Computed values

| Compound | Space group | Case | Method | Remark | Result |
|---|---|---|---|---|---|
| zinc-blende Si0.5Ge0.5 | - | oxygen interstitial complexed with a germanium vacancy, ordered compound, not a random alloy, M_tot(q = 0) = 0 μB, M_tot(q = -1) = 1 μB, q = -1 in a local, not global, energy minimum | HISS | such values missed their lab check | relaxation energy (charge 0, from the geometry of charge -1) 0.17 eV; Huang Rhys factor (charge 0, from the geometry of charge -1) 14; effective phonon energy (charge 0, along the 0/-1 configuration coordinate) 12 meV; relaxation energy (charge -1, from the geometry of charge 0) 0.20 eV; Huang Rhys factor (charge -1, from the geometry of charge 0) 15; effective phonon energy (charge -1, along the 0/-1 configuration coordinate) 13 meV |
| gallium zinc oxide (amorphous, 5 Ga per 1 Zn) | - | O atom (neighbours Ga at 1.81 Å (which has 4 O), Zn at 1.90 Å (4 O), Zn at 1.97 Å (5 O); 2.46 Å from the defect) at an O vacancy with two H 3.8 and 4.0 Å away (charge +1; as unbonded H and H on metal; the missing O was bonded to 3 Ga; the metals nearest to the vacant site are Ga at 1.7 Å, Ga at 2.1 Å, Ga at 2.5 Å, Ga at 3.0 Å and Ga at 3.4 Å) | HSE06 on r2SCAN geometries | a learned potential made the glass; this form is never the stable one in HSE06 | isotropic ¹⁷O hyperfine coupling -18.9 MHz; principal ¹⁷O hyperfine value (smallest in size) -9.5 MHz; principal ¹⁷O hyperfine value (middle in size) -9.5 MHz; principal ¹⁷O hyperfine value (largest in size) -37.8 MHz |
| P* on Al-terminated NiAl(100) | - | 1.5 phosphorus atoms per square nanometre, energetically most favourable site | rev-vdW-DF2 | - | largest displacement of a host atom 0.13 Å; strain energy of the host lattice 0.04 eV |
| the fourth transition state in the aqueous cleavage of the Ge-O bond of Ge(OH)3-OSiH3 (a cluster model of SiGe's oxide) by acid hydrolysis with H3O⁺ | - | 4 further explicit waters, etchant at 1 mol/L, associative path; at this point: Ge-O breaks | B3LYP-D4/C-PCM | - | Ge-O distance (bond to the leaving group) 2.432 Å; magnitude of the imaginary frequency 64 cm-1 |
| 4H-silicon carbide | P63mc | fluorine interstitial complexed with a vanadium substitutional on silicon, 4H polytype, charge -2, spin 1, on the hexagonal site of Si, about Cs symmetry, nucleus: Si with 4 C at 1.82 to 1.90 Å, 3.11 Å from the atom with the most spin, mean of 2 alike | PBEsol on HSE06 geometries | the isotropic part lacks core polarization | isotropic ²⁹Si hyperfine coupling a -15.5 MHz; axial ²⁹Si hyperfine coupling b (A∥ = a + 2b) -0.55 MHz |
| zinc-blende GaP | F-43m | Sn on P's site, charge 0, spin 1/2, about C1 symmetry, nucleus: P with 4 Ga at 2.36 to 2.38 Å, 3.82 Å from the atom with the most spin | HSE | - | net spin on the atom (in its Voronoi cell) 0.052 electrons; net s spin on the atom (in its PAW sphere) 0.003 electrons; net p spin on the atom (in its PAW sphere) 0.030 electrons; net d spin on the atom (in its PAW sphere) 0.001 electrons |
| V_O near the SiO2/4H-SiC(11-20) interface | - | 1.2 Å into the amorphous SiO2 from interface 1, total charge 0, reaction: Si-Si + H2 → Si-H + H-Si | RPBE | one path at one site in one model; not checked against measurements | forward barrier 1.52 eV; reverse barrier 2.10 eV; reaction energy (final less initial state) -0.58 eV |
| HF-induced splitting of SiF3-N(CH3)2 (SiCN model cluster) at its Si–N bond under aqueous conditions | - | 3 additional explicit H₂O, etchant at 1 mol L⁻¹, associative reaction path | r2SCAN-D4/SMD//B3LYP-D4 | this method missed its lab check | Gibbs energy of the product complex relative to the separated reactants (25 °C) -120.7 kJ/mol |
| Ag at the Σ5 (210)[001] symmetric tilt grain boundary in bcc W | - | 1.11 solute atoms per nm² | r²SCAN | this method missed its lab check | segregation energy from its most stable site in bulk W (negative if bound) (most stable site) -1.49 eV |
| SnSSe (S-Sn-Se from the bottom) on GaSe bilayer in AbbA CaB stacking | - | stacking sequence read from the bottom up, capital letters denote anions, lattice-matched by strain | DFT-LDA | not checked against measurements | calculated band gap 0.30 eV |
| lone iridium adatom on otherwise adsorbate-free β-Mo2N(001) | - | - | rev-vdW-DF2 | the adatom is metastable, as it's lower once it enters or rearranges the surface | distance to the nearest Mo atom (at its lowest site) 2.61 Å; height above the clean surface's outermost atom (at its lowest site) 1.39 Å; Bader charge (at its lowest site) -0.74 e; magnitude of its Hirshfeld spin moment (at its lowest site) 0.00 μB |
| atomic H adsorbed on Si-terminated CoSi2(111) precovered with 2.7 (Cp) per nm² | - | 1.49 nm² of surface per periodic cell | RPBE//rev-vdW-DF2 | the same calculation in rev-vdW-DF2 missed its lab check on clean surfaces; the search may have missed a lower arrangement of the layer; the clean surface's cell may differ in width | change in adsorption energy from the clean surface (positive if weaker) 0.03 eV |
| otherwise hydrogen-covered silicon (110) face | - | loss peak (mostly the Si-H stretch of SiH bonded to three Si) in the infrared difference spectrum (after less before, reacting groups only, field normal to the surface, 20 cm-1 line width) of the step SnH4(g) → SnH3* + H* (at two bonded surface atoms (bare Si and bare Si)), cell covering 1.3 square nanometres | r2SCAN+rVV10 | the product may have lower forms | harmonic wavenumber 2136 cm-1 |
| reaction Ti(CH3)2Cp2(g) + 6 SiH2I2(g) → TiSi2(s) + 6 C2H4(g) + 4 SiI2(g) + 4 HI(g) | - | - | optB88-vdW//rev-vdW-DF2 | this method missed its lab check, putting depositions too far uphill | electronic reaction energy 8.62 eV; reaction free energy with each gas at 1 bar (200 °C) 3.50 eV; reaction free energy with each gas at 1 bar (300 °C) 2.43 eV; reaction free energy with each gas at 1 bar (400 °C) 1.38 eV |
| short-circuited RuAl/PbTiO3/RuAl (001) heterostructure with Ru-terminated RuAl and with PbTiO3 in the tetragonal P4mm phase | - | 16 cation-plane slab terminated by TiO2 at the bottom and PbO at the top, RuAl electrodes (CsCl structure type) strained in-plane to the film, abrupt interfaces, single-domain polarization | r2SCAN+rVV10 | not checked against measurements; the electrode is strained by up to 8.0%; carriers spilled into the film in r2SCAN+rVV10, so barriers and fields reflect a pinned band edge, not the interface | difference between the polarities in the two interfaces' mean electron barrier (polarized up minus down) 0.60 eV; voltage on the top electrode that makes both polarities equally stable (to first order) -0.25 V |
| amorphous indium gallium zinc oxide with an atomic ratio of In:Ga:Zn = 5:1:6 | - | Zn atom (bonded to 4 O; 2.50 Å from the defect) at interstitial H (charge +1; as a hydroxyl; nearest metals Zn at 2.2 Å, In at 2.5 Å, Zn at 2.5 Å, In at 2.5 Å and In at 2.6 Å) | r²SCAN | not checked against measurements; a learned potential made the glass; without the cell's charged background, about 0.2 eV higher per unit of positive charge; with the core hole its sign may differ | initial-state Zn 1s binding-energy shift (relative to its element's mean in the defect-free film) 0.02 eV; initial-state Zn 1s binding-energy shift (relative to the same atom without the defect) 0.08 eV |
| RP-phase Sr4Ti3O10 with 2 Hf_Ti per 2 f.u. | - | lowest-energy ordering found, relaxed to zero stress, SG P21/c, in-plane axes of the ideal Ruddlesden-Popper cell labeled a ≤ b | GGA-PBEsol | not checked against measurements; the Ruddlesden-Popper cell can't hold tilts that may lower it | lattice constant a 3.943 Å; lattice constant b 3.943 Å; lattice constant c 28.398 Å; volume per formula unit 220.77 Å³; mean bond angle at the anions that join octahedra 168.0 degrees; largest deviation of a cell angle from 90° 0.1 degrees |
| indium zinc oxide (amorphous, 1 In per 5 Zn) | - | O atom (bonded to 4 Zn; 3.79 Å from the defect) at interstitial H (charge +1; as a hydroxyl; nearest metals Zn at 2.3 Å, Zn at 2.4 Å, Zn at 2.8 Å, Zn at 2.8 Å and Zn at 2.8 Å) | LAK on r2SCAN geometries | such values missed their lab check; a learned potential made the glass | quadrupole coupling C_Q of ¹⁷O 1.81 MHz |
| the reaction Rh(cod)(Cp)* + O* → Rh(cyclo[CCHCHCHCH])(cod)* + OH* on Rh(111) precovered with 7.6 O per nm² | - | 1.57 nm² cell, cod: 1,5-cyclooctadiene | optB88-vdW//rev-vdW-DF2 | the same calculation in rev-vdW-DF2 missed its lab check on clean surfaces' barriers; the layer rearranges into a higher form than its reference, and a lower one may exist; the layer has a lower arrangement that the search missed; the search may have missed a lower arrangement of the layer | activation barrier from the separately adsorbed reactants 0.68 eV |
| gas-phase conversion of Rh(CH2CHCH2)(CO)2 to Rh(CH3S)(CO)2 via protonolysis by CH3SH with release of CH3CHCH2 | - | - | ωB97X-D3(BJ) | - | Rh-C distance (reacting bond in the first reactant) 2.17 Å; Rh-C Mayer bond order (reacting bond in the first reactant) 1.51; Hirshfeld charge on the Rh in the first reactant 0.16 e; H-S distance (reacting bond in the second reactant) 1.34 Å; H-S Mayer bond order (reacting bond in the second reactant) 0.98 |
| monoclinic hafnium dioxide | P21/c | titanium substitutional on hafnium complexed with a lutetium substitutional on hafnium, charge-state-specific ground-state geometry | DD-r2SCAN | not checked against measurements | lowest principal value of the elastic dipole (positive if it expands the crystal) (charge -1, Fermi level at the valence band top) -4.1 eV; middle principal value of the elastic dipole (positive if it expands the crystal) (charge -1, Fermi level at the valence band top) 1.3 eV; highest principal value of the elastic dipole (positive if it expands the crystal) (charge -1, Fermi level at the valence band top) 5.1 eV |
| indium gallium oxide (amorphous, 1 In per 1 Ga) | - | O atom (bonded to 1 In and 2 Ga; 3.01 Å from the defect) at an O vacancy (charge 0; the missing O was bonded to 3 Ga; nearest metals Ga at 1.5 Å, Ga at 1.6 Å, Ga at 2.4 Å, In at 3.4 Å and Ga at 3.4 Å) | r²SCAN | such values missed their lab check; a learned potential made the glass | quadrupole coupling C_Q of ¹⁷O 5.48 MHz; field-gradient asymmetry η 0.23 |
| clean (110) surface of molybdenum | - | band of the bend of CH bonded to two C and two Mo (mixed with the C-C stretch of C bonded to three C and Mo; one mode per cell) at the reacting site after the step Pt(MeCp)Me3 → Pt(MeCp)Me2* + Me*, cell covering 1.1 square nanometres | rev-vdW-DF2 | not checked against measurements; other bonds also changed, which the equation doesn't show; the product may have lower forms | infrared intensity (per cell, field normal to the surface) 0.0 km/mol |
| hydroxylated m-ZrO2(001) slab with 7.5 bridge-bonded OH per nm² of surface | - | surface O atom (bonded to H and 2 Zr; accepting an H bond from O, donating an H bond to O; 0.2 Å below the adsorbate-free surface's top heavy atom) beside reacted acetylacetone (enol) (split into C5H7O2 (on Zr) and H (on O)), surface coverage 0.93 nm⁻² | r2SCAN ΔSCF on r2SCAN+rVV10 geometries | its lab check passed, but had no case like this; other products may be lower | core-level O 1s binding energy (from the vacuum level of the adsorbate-free surface, calibrated to one measured line) 536.03 eV; core-level O 1s binding-energy shift (relative to the substrate's own line) 1.01 eV; initial-state part of the O 1s shift (relative to the substrate's own line) 0.22 eV; final-state (screening) part of the O 1s shift (relative to the substrate's own line) 0.79 eV |
| copper | Fm-3m | Ru-Ti complex formed by replacing two Cu atoms with one Ru and one Ti, supercell size: 108 sites | PBEsol on rescaled r2SCAN geometries | not checked against measurements; the interaction reaches far, so further shells and periodic images may matter; only an order of magnitude, with no vibrational entropy | log10 of the equilibrium pairing constant (the pairs' concentration over the product of the lone atoms', all per host atom, in dilute solution at 100 °C) 11.4; log10 of the equilibrium pairing constant (the pairs' concentration over the product of the lone atoms', all per host atom, in dilute solution at 400 °C) 6.8 |
| fluorinated bixbyite Y2O3(111), with 3.1 bridging F per nm² | - | O atom (in C5HF6O2; bonded to C, and to Y of the surface; one of 2 alike) of reacted hexafluoroacetylacetone (enol) (split into C5HF6O2 (on Y) and H (on O)), coverage 0.52 per nm² | HSE06 ΔSCF on r2SCAN+rVV10 geometries | its lab check passed, but had no case like this; other products may be lower; less sure, as electrons probably drifted into a level that the hole pulls down | core-level O 1s binding energy (from the vacuum level of the adsorbate-free surface, calibrated to one measured line) 537.02 eV; core-level O 1s binding-energy shift (relative to the substrate's own line) 3.10 eV |
| gallium zinc oxide (amorphous, 2 Ga per 1 Zn) | - | O atom (bonded to 2 Ga and 1 Zn; 2.77 Å from the defect) at an O vacancy holding two H (charge 0; as two H on metals; the missing O was bonded to 2 Ga and 1 Zn; nearest metals Ga at 2.0 Å, Zn at 2.0 Å, Ga at 2.3 Å, Ga at 3.2 Å and Ga at 3.2 Å) | HSE06 on r2SCAN geometries | such values missed their lab check; a learned potential made the glass | quadrupole coupling C_Q of ¹⁷O 6.06 MHz |
| intermediate of the gas-phase oxidative addition TaHCp2 + SiH4 → TaH2(SiH3)Cp2 | - | 2S + 1 = 3, old and new bonds coexisting | r2SCAN-D4//ωB97X-D3(BJ) | not checked against measurements; strong spin-orbit coupling is left out | enthalpy at 298 K relative to the separated reactants 57.8 kJ/mol |
| one Si atom adsorbed on the (0001) face of Ru whose fcc hollows are saturated with H | - | - | rev-vdW-DF2 | the same calculation in r2SCAN+rVV10 missed its lab check on barriers | hopping diffusion barrier in the easiest direction 0.705 eV |
| gas-phase reaction of Rh(CH2CHCH2)(CO)2 with SiHCl3 giving the oxidative-addition product RhH(CH2CHCH2)(SiCl3)(CO)2 | - | - | PW6B95-D3(BJ)//ωB97X-D3(BJ) | the same calculation in ωB97M-V missed its lab check on activation energies | activation enthalpy at 298 K (from separated reactants, singlet path) 2.8 kJ/mol |
| beta-silicon nitride | P63/m | rhodium interstitial, charge -3, atom: Rh with 4 Si at 2.32 to 2.46 Å and 7 N at 2.60 to 2.94 Å, part of the defect | PBEsol ΔSCF on r2SCAN geometries | such values missed their lab check, which had only other elements; metastable, as the same atoms form a lower defect | core-level Rh 3d binding-energy shift (relative to interstitial Rh at charge -1) 0.38 eV |
| LaAlO3 (amorphous) | - | reaction Al-O + H2 → Al-H + H-O of one molecule with one Al-O bond, at one 1.76 Å bond chosen for a low-energy saddle point, where the Al under attack has 4 O neighbours and the leaving O has 1 Al and 3 La, its other bonds lying at 84°, 123° and 131° to this one | r2SCAN on r2SCAN+rVV10 geometries | not checked against measurements; a learned potential made the glass; other bonds change too; the search is unsure in glasses with a metal | energy of the molecule beside the bond before it reacts (relative to the free gas and the empty glass) 0.27 eV |